Calculated properties

1. B$_{4}$Fe$_{2}$Mo (Immm), (001) surface, film 6.3 angstroms in thickness: SevenNet-0 (machine-learned potential) surface energy 2.56 J/m²
2. AlAsCa (P3m1), (11-20) surface, film 4.0 angstroms in thickness: DFT (PBEsol) surface energy 0.78 J/m²